DFT results

According to LDA, Cs2PbSnCl6 (P4/m, tetragonal) (external pressure of 4 GPa) has a calculated energy band gap of 0.7 eV.

According to GGA-PBEsol, Nb2TiWO8 (Cm, monoclinic) (external pressure of 3 GPa) has a calculated energy band gap of 0.0 eV.